First-principles data

Hf3 P4 V1 (P3m1, trigonal), constrained to the Hf₃TiP₄ lattice | SevenNet-l3i5 (machine-learned potential) | lowest optical phonon at the zone centre (negative if imaginary) 67.88 cm⁻¹
In3GaSe2S2 (Cm), at 3 GPa | r2SCAN+D3(BJ) | lowest optical phonon at the zone centre (negative if imaginary) 50.87 cm⁻¹
Ca1 In1 Li1 Y1 (F-43m, cubic) | HSE06 | lowest optical phonon at the zone centre (negative if imaginary) 113.6 cm⁻¹
CoPS (Pmn21), +2% uniaxial strain along [100] | HSE06 | lowest optical phonon at the zone centre (negative if imaginary) 203.2 cm⁻¹